Computed values

Task: estimate the WC result for rutile iron(II) fluoride ((001) in-plane biaxial strain of +2%).
Answer: magnetic moment 0.00 μB per atom
In experiments on FeF2 (amorphous), the saturation moment per atom is 1.3 μB (film, approximate; saturated at high field, below 21 K, magnetization).

Q: What does PBE+U give for KFeHfF7 [Cmcm]?
A: The magnetic moment is 0.40 μB per atom.